Simulation summary

Crystal, Space group, Theory, Calculated smallest direct gap [eV]
SrPbZr2O6, "P4/mmm, No. 123", GGA-PBEsol, 3.083